crystal	symmetry	theory	surface formation energy [J m⁻²]
(110)-oriented orthorhombic ordered TbGe₀.₂₅Si₀.₇₅ surface	Pmm2	r2SCAN meta-GGA	1.17